1. Ag2CuLi3 [No. 38]: r2SCAN+SOC (remark: doubtful: it includes the strain energy of another functional's geometry) energy relative to the composition-weighted average of Ag5Cu and Li5Cu in their Amm2 forms -122.7 meV atom⁻¹